DFT results

* V₇Pt (I4/mmm): SOGGA11 (remark: doubtful: it includes the strain energy of another functional's geometry) ΔEf -0.23 eV/atom
* HgInBr₄ (P1̄): r²SCAN+rVV10 mean atomic volume 32.6 Å^3/atom
* NpIr₂Si₂ (P4/nmm), +1.5% uniaxial strain along [001]: vdW-DF-cx (remark: not the ground state) magnetic moment 0.68 μB per atom
* VFe₂Sn₃ (Cmmm): r2SCAN meta-GGA magnetic moment 1.05 μB per atom
* Mg₂AgCl₅ (Cmcm): HSE06 hybrid DFT ΔEf -1.59 eV/atom
* InGa2Se4 (Pm): DFT-LDA electronic DOS in a window of about ±0.4 eV centered on the Fermi energy 0.176 states/eV per atom
* ZrTiV3Pt (R3m): HSE06 hybrid DFT mean atomic volume 15.6 Å^3/atom
* C21H12OSe2 (P2/c): r²SCAN+rVV10 directionally averaged hole effective mass (harmonic mean) 1.230 m_e